Compound  Symmetry  Theory  Result
LuHgBr₃  Pm3̄m  DFT-r2SCAN  heat of formation -1.50 eV/atom
Ga2HfSe4  P3m1  DFT-HSE06  calculated electronic band gap 1.16 eV
SrAu2F8  I422  DFT-r2SCAN  bulk modulus 32 GPa
Lu₂MnAu₂  P4/mbm  DFT-r2SCAN  heat of formation -0.65 eV/atom
NaAuTe2  P4/mbm  HSEsol  net spin moment 0.00 μB per atom
Na₂MnN  P4/nmm  DFT-r2SCAN  heat of formation -0.27 eV/atom
ZrIBr  P2₁/m  DFT-HSE06  calculated min. direct gap 0.71 eV
SrFe₂Ge₂  Pmmn  DFT-r2SCAN  calculated density 6.11 g cm⁻³; E_coh 4.04 eV/atom; DOS(E_F) 0.457 per eV per atom